Calculated properties

Calculations on electrons in Ca2Mg2GeSi [P4mm] with r²SCAN + SOC (remark: The undoped crystal's own electrons and holes change the coefficient by 10 μV/K or more up to 10¹⁸ per cm³ at 300 K, up to 10¹⁹ at 600 K and up to 10²⁰ at 900 K, and the second set's often at heavier doping and lower temperature too. Those values, of which some even have their sign reversed, hang on the gap, and on giving electrons and holes the same relaxation time. r2SCAN usually makes a gap too narrow. HSE06 gives these bands a gap of 0.45 eV) yield a (PF/τ)_max (300 K) of 13 ×10¹⁰ W/(m K² s), a (PF/τ)_max (600 K) of 38 ×10¹⁰ W/(m K² s) and a (PF/τ)_max (900 K) of 72 ×10¹⁰ W/(m K² s).
With r²SCAN + SOC, we obtain for negative charge carriers (e⁻) in CuAu-ordered AlGaN$_{2}$ a maximum power factor per unit relaxation time (PF/τ) for Seebeck magnitudes ≥ 100 μV/K at 300 K of 2.1 ×10¹⁰ W/(m K² s), a maximum power factor per unit relaxation time (PF/τ) for Seebeck magnitudes ≥ 100 μV/K at 600 K of 5.9 ×10¹⁰ W/(m K² s) and a maximum power factor per unit relaxation time (PF/τ) for Seebeck magnitudes ≥ 100 μV/K at 900 K of 15 ×10¹⁰ W/(m K² s).